Simulation summary

With r2SCAN, we obtain for rhombohedral germanium monotelluride (space group #160) (polar rhombohedral structure, in compression along [2-1-10], other stresses relaxed) a length of the most stretched Ge–Te bond at 0% compressive strain of 3.297 Å, a length of the most stretched Ge–Te bond at 0.8% compressive strain of 3.299 Å, a length of the most stretched Ge–Te bond at 2% compressive strain of 3.314 Å, a length of the most stretched Ge–Te bond at 4% compressive strain of 3.358 Å, a length of the most stretched Ge–Te bond at 6% compressive strain of 3.431 Å and a length of the most stretched Ge–Te bond at 8% compressive strain of 3.496 Å.